formula & symmetry & system & theory & remark & density of states within about 0.2 eV of the Fermi level [states/eV per atom] & mean Fermi velocity [10⁵ m/s] \\
\hline
intermetallic TiAl & P$\bar{6}$m2 & - & AM05 & - & 1.241 & 2.980 \\
CrWN$_2$ (chromium tungsten nitride) & P$\bar{3}$m1 & +2% [0001] uniaxial strain & revTPSS & doubtful & 0.650 & 4.610 \\